First-principles data

w-aluminium nitride, Si_{Al}–Hf_{Al}, charge +1, spin 1/2, about C1 symmetry, nucleus: N with 1 Si at 1.73 Å, 2 Al at 1.92 to 1.94 Å and 1 Hf at 2.13 Å, 2.13 Å from the atom with the most spin by DD-PBE0 on HSE06 geometries (remark: sensitive to the k-mesh) → isotropic part of the nitrogen-14 hyperfine tensor 10.3 MHz, ¹⁴N anisotropic hyperfine constant b (A∥ = a + 2b) 1.37 MHz, ¹⁴N nuclear quadrupole coupling constant -1.11 MHz, Voronoi spin population of the atom 0.060 electrons